First-principles data

Within DFT-r2SCAN, tetragonal B2 Fe1 Mn1 in I4_1md is found to have a density of 6.68 g/cm³, an energy above competing phases of 6 meV/atom, a cohesive energy of 5.45 eV/atom and a states at Fermi level of 0.36 per eV per atom. Within r2SCAN+rVV10, tetragonal Cr3 N2 in I4/mmm (no spin) is found to have a density of 6.99 g/cm³, a cohesive energy of 4.49 eV/atom and a states at Fermi level of 0.786 per eV per atom. Within DFT-r2SCAN, orthorhombic B3 Sc1 Ta1 in Cmcm is found to have a density of 8.24 g/cm³, an energy above competing phases of 16 meV/atom, a cohesive energy of 7.00 eV/atom and a states at Fermi level of 0.27 per eV per atom. CoNi7Si8 in P-1 was studied in DFT-r2SCAN, where its density equals 6.08 g/cm³, its energy above competing phases equals 2 meV/atom, its cohesive energy equals 5.14 eV/atom and its states at Fermi level equals 0.24 per eV per atom.